Simulation summary

crystal  space group  system  functional  result
monoclinic MgNi₆In₅  C2/m  (100)-oriented surface, slab thickness = 13.1 Å  r2SCAN meta-GGA  mean nearest-neighbour distance 2.631 angstrom; height difference between the highest and lowest nuclei in the film 11.45 angstrom; shortest interatomic distance d_min 2.564 angstrom
tetragonal Fe₅Co₂Rh  I4/mmm  -  r2SCAN meta-GGA  magnetic moment 2.4 μB per atom